Formula & Functional & Remark & Result \\
\hline
Si0.75N0.25:H glass (40 at.% H, 2.065 g/cm3) & r2SCAN+rVV10 & a learned potential made the glass; this method failed its lab check; its conductivities tend to be low & Allen-Feldman thermal conductivity (100 K) 0.317 W/(m K); Allen-Feldman thermal conductivity (150 K) 0.422 W/(m K); Allen-Feldman thermal conductivity (200 K) 0.492 W/(m K); Allen-Feldman thermal conductivity (250 K) 0.543 W/(m K); Allen-Feldman thermal conductivity (400 K) 0.630 W/(m K); Allen-Feldman thermal conductivity (500 K) 0.659 W/(m K) \\
amorphous Ag10Se90 & r2SCAN with HSE06's shift & a learned potential made the glass; this method failed a lab check: Tauc gap, between like materials & theoretical Tauc gap 0.998 eV \\